Simulation summary

When the reaction of Si(OH)2F-OH with HF in water that breaks the Si-O bond (3 further explicit waters, etchant at 1 mol/L, associative path) is calculated with ωB97M-V/SMD//B3LYP-D4 (remark: this method missed its lab check; the change with temperature is unreliable), the largest free energy barrier at 80 °C measured from the reactants or any preceding minimum is 50.0 kJ/mol and the common logarithm of the transition-state theory (TST) rate per bond per second in 1 molar etchant at 80 °C is 5.5.
When the aqueous oxidation of the Si-Si bond of SiH2(OH)-Si(SiH3)2GeH3 (a cluster model of SiGe) by HO2⁻ (3 further explicit waters, etchant at 1 mol/L, multistep oxidation) is calculated with ωB97M-V/SMD//B3LYP-D4 (remark: this method missed its lab check; the change with temperature is unreliable), the largest free energy barrier at 80 °C measured from the reactants or any preceding minimum is 27.2 kJ/mol and the common logarithm of the transition-state theory (TST) rate per bond per second in 1 molar etchant at 80 °C is 8.8.
We ran ωB97M-V/SMD//B3LYP-D4 on H2F3⁻ attack on a SiF3-OSi(OH)3 cluster representing SiO2 with Si–O bond rupture in aqueous medium (3 further explicit waters, etchant at 1 mol/L, associative path) (remark: this method missed its lab check; the change with temperature is unreliable) and found that its largest free energy barrier at 80 °C measured from the reactants or any preceding minimum is 23.4 kJ/mol and its common logarithm of the transition-state theory (TST) rate per bond per second in 1 molar etchant at 80 °C is 9.4.
We ran ωB97M-V/SMD//B3LYP-D4 on the aqueous cleavage of the In-N bond of In(OH)2(H2O)-NHIn(OH)2(H2O) (a cluster model of InN) by water (3 further explicit waters, in pure water, hydrolysis) (remark: this method missed its lab check; the change with temperature is unreliable; the metal has fewer neighbors than in many solids, so may react far more easily than its film; the metal may hold too few waters; ωB97M-V's barriers on metals are below measured ones; forms with a further bridge, which can be much lower, were left out) and found that its largest free energy barrier at 80 °C measured from the reactants or any preceding minimum is 58.6 kJ/mol, its base-10 logarithm of the per-bond Eyring rate (s⁻¹) in neat water at 80 °C is 4.2, its largest free energy barrier at 160 °C measured from the reactants or any preceding minimum is 59.1 kJ/mol and its base-10 logarithm of the per-bond Eyring rate (s⁻¹) in neat water at 160 °C is 5.8.
We ran ωB97M-V/SMD//B3LYP-D4 on Mo-O bond breaking by HCl(aq) in MoO3 modeled as a MoO2(OH)-OMoO2OH cluster (3 further explicit waters, etchant at 1 mol/L, its parts already together, a path on which the metal first binds the new group) (remark: this method missed its lab check; the change with temperature is unreliable; the metal has fewer neighbors than in many solids, so may react far more easily than its film; the metal may hold too few waters; ωB97M-V's barriers on metals are below measured ones; forms with a further bridge, which can be much lower, were left out) and found that its largest free energy barrier at 80 °C measured from the reactants or any preceding minimum is 90.2 kJ/mol and its common logarithm of the transition-state theory (TST) rate per bond per second with 1 molar pre-associated etchant at 80 °C is -0.5.
When aqueous-phase Ge–H bond breaking by the OH⁻ ion in GeH(GeH3)2-H (a molecular model of germanium) (1 further explicit water, etchant at 1 mol/L, direct path with no adduct) is calculated with ωB97M-V/SMD//B3LYP-D4 (remark: this method missed its lab check; the change with temperature is unreliable; with so few waters the separated reactants lie too high, so the etchant seems too reactive; ωB97M-V's barriers for Ge and SiGe are far above those from measured etch rates), the largest free energy barrier at 80 °C measured from the reactants or any preceding minimum is 107.4 kJ/mol and the common logarithm of the transition-state theory (TST) rate per bond per second in 1 molar etchant at 80 °C is -3.0.
When the aqueous cleavage of the Hf-O bond of HfF3-OSi(OH)3 (a cluster model of a silicate of Hf) by F⁻ (3 further explicit waters, etchant at 1 mol/L, a path on which the metal first binds the new group) is calculated with ωB97M-V/SMD//B3LYP-D4 (remark: this method missed its lab check; the change with temperature is unreliable; rough, as its top isn't a saddle; the metal has fewer neighbors than in many solids, so may react far more easily than its film; the metal may hold too few waters; ωB97M-V's barriers on metals are below measured ones; forms with a further bridge, which can be much lower, were left out), the largest free energy barrier at 80 °C measured from the reactants or any preceding minimum is 60.1 kJ/mol and the common logarithm of the transition-state theory (TST) rate per bond per second in 1 molar etchant at 80 °C is 4.0.
We ran ωB97M-V/SMD//B3LYP-D4 on the aqueous wet-etch step in which HF breaks the Si-Br bond of Si(SiH3)3-Br (a cluster model for silicon previously etched with a halogen) (1 further explicit water, etchant at 1 mol/L, associative path) (remark: this method missed its lab check; the change with temperature is unreliable; rough, as its top isn't a saddle) and found that its largest free energy barrier at 80 °C measured from the reactants or any preceding minimum is 89.8 kJ/mol and its common logarithm of the transition-state theory (TST) rate per bond per second in 1 molar etchant at 80 °C is -0.4.
We ran ωB97M-V/SMD//B3LYP-D4 on the aqueous cleavage of the Si-O bond of Si(NH2)(OH)2-OSiH3 (a cluster model of silicon oxynitride) by HF with H3O⁺ (3 further explicit waters, etchant at 1 mol/L, its parts already together, associative path) (remark: this method missed its lab check; the change with temperature is unreliable; probably overstates the barrier, as another protonated group would leave first) and found that its largest free energy barrier at 80 °C measured from the reactants or any preceding minimum is 42.9 kJ/mol and its common logarithm of the transition-state theory (TST) rate per bond per second with 1 molar pre-associated etchant at 80 °C is 6.5.
We ran ωB97M-V/SMD//B3LYP-D4 on the aqueous cleavage of the Si-O bond of Si(OH)3-OC2H5 (a cluster model of deposited SiO2) by acid hydrolysis with H3O⁺ (3 further explicit waters, etchant at 1 mol/L, associative path) (remark: this method missed its lab check; the change with temperature is unreliable; probably too high, as the hydronium must stay beside the bond) and found that its largest free energy barrier at 80 °C measured from the reactants or any preceding minimum is 79.7 kJ/mol, its common logarithm of the transition-state theory (TST) rate per bond per second in 1 molar etchant at 80 °C is 1.1, its largest free energy barrier at 160 °C measured from the reactants or any preceding minimum is 97.2 kJ/mol and its common logarithm of the transition-state theory (TST) rate per bond per second in 1 molar etchant at 160 °C is 1.2.
We ran ωB97M-V/SMD//B3LYP-D4 on the aqueous cleavage of the Al-O bond of Al(OH)2(H2O)-OAl(OH)2(H2O) (a cluster model of Al2O3) by OH⁻ (3 further explicit waters, etchant at 1 mol/L, hydrolysis) (remark: this method missed its lab check; the change with temperature is unreliable; the metal has fewer neighbors than in many solids, so may react far more easily than its film; the metal may hold too few waters; ωB97M-V's barriers on metals are below measured ones; forms with a further bridge, which can be much lower, were left out) and found that its largest free energy barrier at 80 °C measured from the reactants or any preceding minimum is 29.7 kJ/mol and its common logarithm of the transition-state theory (TST) rate per bond per second in 1 molar etchant at 80 °C is 8.5.